Computed values

r2SCAN run on Be6CN3 (R-3m) finished: atomic volume = 7.0 Å³/atom
r2SCANh run on ordered AgTe₀.₅S₁.₅ (#9) finished: calculated VBM–CBM gap = 2.27 eV
PBEsol run on CuHf₅Sn₃ (#193) finished: formation energy from the elements = -0.44 eV per atom
r2SCAN run on La2TiVO6 (R-3) finished: atomic volume = 12.2 Å³/atom
r2SCAN+rVV10 run on BaAg4TeSe2 (Cmcm) finished: formation energy with respect to competing phases = 24 meV/atom
r2SCAN+U run on CrLa₂MnO₆ (#12) finished: atomic volume = 12.0 Å³/atom
r2SCAN run on CoCs₂H₅ (#42) finished: formation energy from the elements = -0.06 eV per atom
optB86b-vdW run on ordered Sr₀.₅Ca₀.₅Br₂ (#13) finished: formation energy from the elements = -2.13 eV per atom